## MgMn2Au3 [P4/mmm]
DFT-LDA results
remark: not the ground state
DOS within ~0.2 eV of EF: 0.606 states/eV per atom
spin polarization ratio near the Fermi energy: -49.42 %
maximum spin magnetic moment on a single atom: 3.765 μB

## Ag3AsSe4 [P-43m], under biaxial strain of -1.6% in the (111) plane
DFT (PBEsol) results
DOS within ~0.2 eV of EF: 0.470 states/eV per atom
E_strain: 2.870 meV per atom
average of the two in-plane principal stresses (tension taken as positive): -1.134 GPa

## Au2Cu3 [I4/mmm], at 3 GPa
DFT (PBEsol) results
DOS within ~0.2 eV of EF: 0.289 states/eV per atom

## TiNbZn2 [P4/mmm], -1% uniaxial strain along [100]
r2SCAN meta-GGA results
DOS within ~0.2 eV of EF: 0.617 states/eV per atom
average band velocity magnitude at EF: 4.191 10⁵ m/s
E_strain: 0.600 meV per atom
uniaxial tensile stress (negative in compression): -1.266 GPa

## YbWO4 [Cmmm]
HSE06 hybrid DFT results
DOS within ~0.2 eV of EF: 0.480 states/eV per atom

## LaCoC2 [Amm2]
r2SCAN meta-GGA results
DOS within ~0.2 eV of EF: 0.333 states/eV per atom
average band velocity magnitude at EF: 1.941 10⁵ m/s

## NiIr2 [P-3m1], same cell size and shape as RuIr2
PBEsol+SOC results
DOS within ~0.2 eV of EF: 1.450 states/eV per atom
maximum spin magnetic moment on a single atom: 0.351 μB
maximum absolute local orbital moment: 0.044 μB

## BaIrNiCu [R3m]
DFT (PBEsol) results
DOS within ~0.2 eV of EF: 0.698 states/eV per atom
average band velocity magnitude at EF: 2.414 10⁵ m/s
G_VRH: 32.92 GPa
isotropic Young's modulus in the Voigt–Reuss–Hill (VRH) scheme: 87.96 GPa
elastic tensor component C11: 223.6 GPa
elastic tensor component C12: 93.56 GPa

## Mg2ScSn [P4/mmm], under biaxial strain of +1.2% in the (001) plane
HSE06 hybrid DFT results
DOS within ~0.2 eV of EF: 0.299 states/eV per atom
average band velocity magnitude at EF: 7.895 10⁵ m/s
E_strain: 3.034 meV per atom
average of the two in-plane principal stresses (tension taken as positive): 1.683 GPa

## TiCoGe [P-62m], uniaxial [11-20] strain of -3.6%, laterally clamped
optB88-vdW results
DOS within ~0.2 eV of EF: 0.825 states/eV per atom
spin polarization ratio near the Fermi energy: 2.19 %
maximum spin magnetic moment on a single atom: 0.047 μB

## CuO [P42/mmc]
BEEF-vdW results
DOS within ~0.2 eV of EF: 0.568 states/eV per atom
average band velocity magnitude at EF: 2.875 10⁵ m/s
direction-averaged Drude plasma frequency: 3.478 eV
free-carrier plasma energy in the ab plane: 2.902 eV
c-axis unscreened plasma energy: 4.410 eV
ρ × λ (directional average): 12.95 10⁻¹⁶ Ω m²

## VTiSn2C4 [P3m1], same cell size and shape as HfTiSn2C4
DFT (PBEsol) results
DOS within ~0.2 eV of EF: 0.426 states/eV per atom

## BaPdAlSi2 [I4mm]
DFT-LDA results
DOS within ~0.2 eV of EF: 0.325 states/eV per atom

## rutile VO2 [P42/mnm]
PBEsol+SOC results
DOS within ~0.2 eV of EF: 0.516 states/eV per atom
maximum spin magnetic moment on a single atom: 1.029 μB
maximum absolute local orbital moment: 0.023 μB

## Ni3Pb [P63/mmc]
r2SCAN meta-GGA results
DOS within ~0.2 eV of EF: 0.668 states/eV per atom

## TiMoGe [Pmm2]
rSCAN results
DOS within ~0.2 eV of EF: 0.480 states/eV per atom

## TiNbRu4Al2 [Pmm2]
LAK results
DOS within ~0.2 eV of EF: 0.651 states/eV per atom

## TiTa2NbC4 [Pmm2]
optPBE-vdW results
DOS within ~0.2 eV of EF: 0.350 states/eV per atom

## Ni3Ge [P63/mmc], -1.2% uniaxial strain along [1-100]
r²SCAN+rVV10 results
DOS within ~0.2 eV of EF: 0.670 states/eV per atom
E_strain: 1.289 meV per atom
uniaxial tensile stress (negative in compression): -3.117 GPa

## ScCdGa [P-6m2], same cell size and shape as ScAgGa
DFT-LDA results
DOS within ~0.2 eV of EF: 0.645 states/eV per atom
average band velocity magnitude at EF: 4.607 10⁵ m/s

## Y2IrCuC [P4/mmm], same cell size and shape as Y2IrAuC
r2SCAN meta-GGA results
DOS within ~0.2 eV of EF: 0.291 states/eV per atom
direction-averaged Drude plasma frequency: 3.926 eV
free-carrier plasma energy in the ab plane: 3.792 eV
c-axis unscreened plasma energy: 4.181 eV
ρ × λ (directional average): 20.51 10⁻¹⁶ Ω m²
resistivity–mean free path product in the basal plane: 22.31 10⁻¹⁶ Ω m²

## YPd [Cmcm], +2.4% [010] uniaxial strain
HSE03 results
DOS within ~0.2 eV of EF: 0.613 states/eV per atom
average band velocity magnitude at EF: 5.048 10⁵ m/s
uniaxial tensile stress (negative in compression): 1.682 GPa

## Ca2LaY [P4mm]
r2SCAN meta-GGA results
DOS within ~0.2 eV of EF: 1.366 states/eV per atom
average band velocity magnitude at EF: 1.694 10⁵ m/s
direction-averaged Drude plasma frequency: 1.987 eV
free-carrier plasma energy in the ab plane: 1.990 eV
c-axis unscreened plasma energy: 1.981 eV
ρ × λ (directional average): 26.10 10⁻¹⁶ Ω m²

## Sc2ZrN2 [R-3m]
optB88-vdW results
DOS within ~0.2 eV of EF: 0.500 states/eV per atom

## RuPt [P4/nmm]
vdW-DF-cx results
DOS within ~0.2 eV of EF: 0.868 states/eV per atom
average band velocity magnitude at EF: 5.351 10⁵ m/s

## Pd5GaSe [P4/mmm]
rSCAN results
DOS within ~0.2 eV of EF: 0.496 states/eV per atom

## ScGeS [P4/nmm]
LDA (VWN) results
DOS within ~0.2 eV of EF: 0.331 states/eV per atom

## TaNbCS2 [C2/m]
BEEF-vdW results
DOS within ~0.2 eV of EF: 0.286 states/eV per atom

## In2Te [Cmcm], under biaxial strain of -2% in the (100) plane
HSE06 hybrid DFT results
DOS within ~0.2 eV of EF: 0.306 states/eV per atom
E_strain: 3.747 meV per atom
average of the two in-plane principal stresses (tension taken as positive): -0.997 GPa

## BaSrTa2N2S4 [I4mm]
r²SCAN+rVV10 results
DOS within ~0.2 eV of EF: 0.101 states/eV per atom

## Y4BNS2 [P2/m]
HSE06 hybrid DFT results
DOS within ~0.2 eV of EF: 0.144 states/eV per atom

## Ni2AgIn3 [Cmmm]
r2SCAN meta-GGA results
DOS within ~0.2 eV of EF: 0.482 states/eV per atom
direction-averaged Drude plasma frequency: 5.563 eV
ρ × λ (directional average): 11.65 10⁻¹⁶ Ω m²